Simulation summary

HfO2 in Pca21, C on O's site next to Si on Hf's site, charge +1, spin 1/2, on the O site with 4 Hf at a mean 2.18 Å, about C1 symmetry, nucleus: Hf with 7 O at 2.01 to 2.36 Å, 3.23 Å from the atom with the most spin; PBEsol on HSE06 geometries (remark: the electron may be partly the host's own; the isotropic part lacks core polarization); isotropic component of the ¹⁷⁷Hf hyperfine tensor 15.4 MHz; ¹⁷⁷Hf dipolar HFC A_dip (A∥ = A_iso + 2A_dip) 2.10 MHz